First-principles data

crystal  case  functional  remark  result
a-InGaZnO4 (6.9 OH/nm²)  Cl atom (bonded to Al; accepting an H bond from O; one of 2 alike) of intact adsorbed AlCl3, adsorbed at an areal density of 0.86/nm²  r2SCAN ΔSCF on r2SCAN+rVV10 geometries  not checked against measurements; one small patch, and a learned potential made the glass; the surface is metastable, as it has a lower form; a bond of the surface opens  core-level Cl 2p3/2 binding-energy shift (relative to Cl bonded to Al in gaseous AlCl3) -2.53 eV; initial-state part of the Cl 2p3/2 shift (relative to Cl bonded to Al in gaseous AlCl3) -1.48 eV; final-state (screening) part of the Cl 2p3/2 shift (relative to Cl bonded to Al in gaseous AlCl3) -1.05 eV
SiO2(101) (α-cristobalite, single SiOH: 4.9 nm⁻²)  Ge atom (bonded to 2 H, and to O of the surface) of intact adsorbed GeH2, adsorbed at an areal density of 0.61/nm²  r2SCAN ΔSCF on r2SCAN+rVV10 geometries  not checked against measurements; a 3p hole stands in for the 3d one; at best metastable, as a reacted form is lower  core-level Ge 3d5/2 binding-energy shift (relative to Ge bonded to 2 H in gaseous GeH2) -1.79 eV; initial-state part of the Ge 3d5/2 shift (relative to Ge bonded to 2 H in gaseous GeH2) -0.38 eV; final-state (screening) part of the Ge 3d5/2 shift (relative to Ge bonded to 2 H in gaseous GeH2) -1.41 eV
a-Si3N4 with 4.3 NH2/nm² and 4.3 NH/nm²  (cyclopentadienyl)tris(dimethylamido)hafnium adsorbed on a full inhibitor layer of trichloro(propyl)silane (bound by Si(nPr)Cl3 + H* → SiC3H7Cl2* + HCl; 2.6 per nm²), 1.16 nm² supercell  transition-state theory on r2SCAN+rVV10  not checked against measurements; one patch of a glass that a learned potential made; the slab has a lower form; with estimated vibrations  Arrhenius activation energy of molecular desorption (250 °C) 0.68 eV; log10 of the prefactor of molecular desorption in s⁻¹ (250 °C) 19.1; log10 of the rate constant of molecular desorption in s⁻¹ (150 °C) 11.0; log10 of the rate constant of molecular desorption in s⁻¹ (250 °C) 12.6
ferroelectric orthorhombic HfO2  migration of the Ag interstitial, path: the lowest for long-range travel along one line, charge 0  HSE06  a rival form or path lies close; not checked against measurements  migration volume (positive if pressure raises the barrier) 2.8 Å³
gaseous BMe2(O2CH)  name: (formato)dimethylborane  binary-encounter-Bethe (BEB) theory on Hartree-Fock orbitals with an ωB97M-V threshold  not checked against measurements  peak total electron-impact ionization cross section 11.7 Å²; electron energy at the peak of the ionization cross section 84 eV
isolated neutral Cu–Lu diatomic system  lowest-lying state found, measured from the free-atom dissociation limit  scalar-relativistic r2SCAN  not checked against measurements  interaction energy (0.35 Å apart) 7358.0 eV; interaction energy (0.4 Å apart) 4940.7 eV; interaction energy (0.45 Å apart) 3430.7 eV; interaction energy (0.5 Å apart) 2450.4 eV; interaction energy (0.6 Å apart) 1311.5 eV; interaction energy (0.7 Å apart) 710.5 eV
amorphous WO3 with an OH density of 4.1 nm⁻², as a model of native W oxide  reaction O-H* + hexyne → O-(hexyne·H)* (hexyne = 3-hexyne), at a gas pressure of 10 Pa, in a 1.46 nm² simulation cell  transition-state theory on HSE06-D3(BJ)//r2SCAN+rVV10  r2SCAN+rVV10 missed its lab check on sticking probabilities; one patch of a glass that a learned potential made; the product can fall back, so it assumes a further step that takes 1 s  log10 of the net rate per site in s⁻¹, ignoring competing reactions (150 °C) -1.7; log10 of the net rate per site in s⁻¹, ignoring competing reactions (250 °C) -1.5; log10 of the net rate per site in s⁻¹, ignoring competing reactions (350 °C) -1.3; log10 of the net rate per site in s⁻¹, ignoring competing reactions (450 °C) -2.2
Cu(acac)2 adsorbed on Al-terminated θ-CuAl2(001) precovered with 21.9 Cu per nm²  1.83 nm² cell, acac: acetylacetonate  RPBE//rev-vdW-DF2  the same calculation in rev-vdW-DF2 missed its lab check on clean surfaces; the surface itself rearranges; the layer rearranges into a lower form than its reference; an adsorbed state may be short-lived; it may split as it lands; the layer is metastable  adsorption energy (negative if bound) -0.84 eV
O vacancy with added NH near the interface of amorphous Al2O3 on amorphous InGaZnO4  distance from interface 2 into the amorphous Al2O3: 0.4 Å  HSE06  one site in one model; the passivant doesn't stay bonded at the defect; this method missed its lab check  isotropic N-14 hyperfine coupling of the atom with the most spin (charge state +4) 19.9 MHz
otherwise clean Si(001)-2×1 with in-plane strain ε∥ = −1.5%  reaction SiH2* → SiH* + H* (decomposition of an adsorbed fragment; the group's H moves to a surface Si atom that is bonded to its site) bridging neighbouring atoms of two dimers in one row (Si and Si), 2.29 nm² surface cell  HSE06-D3(BJ)//r2SCAN+rVV10  r2SCAN+rVV10 missed its lab check on barriers; a spin crossing wasn't calculated; a state with two lone dangling bonds may have a lower, spin-polarized form  activation barrier 1.08 eV
interstitial O2 in amorphous InGaZnO_x (In:Ga:Zn = 1:2:1)  EF = E_CBM, with respect to O2(g), site bordering a void, geometry at charge 0: spin-triplet O2, both O atoms without metal bonds  DD-PBE0  a learned potential made the glass; not checked against measurements, and a related check on crystals missed; without dispersion; one site in one model  formation energy (charge 0) 0.54 eV; formation energy (charge -1) -0.47 eV; formation energy (charge -2) -1.16 eV
gas-phase dissociation ZrCp(NH2)3 → ZrCp(NH2)2 + NH2  -  ωB97M-V//ωB97X-D3(BJ)  not checked against measurements  bond dissociation energy at 0 K 4.02 eV